| formula | symmetry | system | functional | remark | result |
|---|---|---|---|---|---|
| (CS2)(S12) | #166 | - | HSE06+D3 | - | calculated Eg (direct) 3.51 eV; calculated density 2.06 g/cm^3; formation energy ΔEcp relative to the most competing phases 78 meV per atom |
| Sr3In | #176 | - | r²SCAN | - | atomic volume 43.2 Å³/atom |
| ErThCo | #11 | - | r²SCAN | - | heat of formation -0.09 eV per atom |
| Mn4C | #221 | - | r²SCAN | - | heat of formation -0.08 eV per atom |
| CsNa6Hg4 | P4/mmm | - | r²SCAN | - | atomic volume 37.5 Å³/atom |
| (001)-oriented Dy2ZrS5 surface | #62 | - | r²SCAN | 4f levels left out | ionization potential 6.39 eV |
| MgGa2GeN4 | #121 | - | HSE06 | - | lattice thermal conductivity κa at room temperature (Boltzmann transport, HSE06 hybrid functional) 90.87 W/m-K; HSE06 phonon thermal conductivity in the b direction at room temperature from Boltzmann transport theory 90.87 W/m-K; lattice part of the thermal conductivity parallel to c at room temperature (Boltzmann transport theory, HSE06 hybrid DFT) 91.94 W/m-K; mean free path above which phonons carry half of the heat at room temperature (Boltzmann transport, HSE06) 315.8 nm; direction-averaged LTC in the isotopically pure limit at room temperature (phonon BTE at the HSE06 level) 99.18 W/m-K; 4-phonon scattering normalised by total scattering for heat-transporting modes at room temperature (phonon Boltzmann equation, HSE06 hybrid DFT) 2.2 % |
| BaSnSi3O9 | P-6c2 | (10-10) surface | r²SCAN | may be polar | surface energy 1.52 J/m^2 |
| Sc3TeI7 | P3m1 | - | r2SCAN+rVV10 | - | calculated electronic band gap 1.83 eV |
| Li3Ir | #62 | - | r²SCAN | - | rigidity modulus 21 GPa; E-modulus 55 GPa |
| Cu2GaAlSe2S2 | C2 | - | B3LYP | - | calculated electronic band gap 2.28 eV |
| NiAuGe2 | P-3m1 | - | r2SCAN, for the best-conducting or the mean polarisation | - | lowest plasmon energy (best-conducting or mean polarization) 17.78 eV |
| CdAlSbS | #160 | - | AMSET without the carriers' screening of phonons (r2SCAN's bands fitted to HSE06's, with spin-orbit coupling) | - | AMSET-calculated electron mobility μe at 900 K 75 cm² V⁻¹ s⁻¹; AMSET power factor at 900 K and optimal electron doping 7.3 μW/(cm K²); AMSET-predicted Seebeck coefficient α at 900 K for 10¹⁹ cm⁻³ electron doping -239 μV/K; ZT at optimal n-type doping (T = 900 K, assumed κL) 0.46; AMSET-calculated n-type mobility at 900 K along the axis with the second-highest mobility 66 cm² V⁻¹ s⁻¹; electron POP scattering rate at 900 K (undoped crystal) 103.4 per ps |
| (110)-oriented CaMgSi2O6 diopside surface | - | - | r²SCAN | - | ionization potential 7.34 eV |
| 1T-HfTe2 | #164 | - | r2SCAN+rVV10 | - | magnetic moment per atom 0.00 Bohr magnetons per atom |
| BaOsSi | P4/nmm | - | optB86b-vdW | - | calculated density 7.87 g/cm^3; formation energy ΔEcp relative to the most competing phases 16 meV per atom; electronic density of states at the Fermi level N(EF) 0.57 per eV per atom |
| AgCuAl2Te4 | #82 | - | r²SCAN | - | atomic volume 29.0 Å³/atom |
| Ca2LaRh | #62 | spin-orbit: if heavy | r2SCAN with the coupling to phonons | - | r2SCAN electronic specific heat coefficient γ, including any spin-orbit correction 5.91 mJ/(mol K²) |
| MnFe2Ge3 | #65 | - | r2SCAN, with independent particles | - | k (film, λ = 365 nm) 2.42; film n at 365 nm 2.84 |
| Y2S3 | #167 | - | r²SCAN | - | magnetic moment per atom 0.00 Bohr magnetons per atom |
| AgGe2Te3 | #71 | - | r2SCAN+rVV10 | - | atomic volume 25.2 Å³/atom |
| LiGeSbSe3 | #156 | - | r2SCAN+rVV10 | - | heat of formation -0.52 eV per atom |
| (010)-oriented CsNdMnS3 surface | #63 | - | r2SCAN+rVV10 | - | surface energy 0.38 J/m^2 |
| aragonite-type PbCO3 | - | - | AMSET without the carriers' screening of phonons (r2SCAN's bands fitted to HSE06's, with spin-orbit coupling) | - | relative contribution of polar optical phonons to electron scattering in the pure crystal at 600 K 99 %; ratio of the maximum n-type power factor along the best axis to the worst-axis power factor at the same carrier concentration (AMSET, 600 K) 1.9; (S²σ)_max along the best-performing axis (n-type, T = 600 K, AMSET) 1.2 μW/(cm K²); electron conductivity σn at 600 K (10¹⁹ electrons/cm³, AMSET) 4 S/cm; electron mobility at n = 10¹⁹ cm⁻³ and 600 K (AMSET) 3 cm² V⁻¹ s⁻¹ |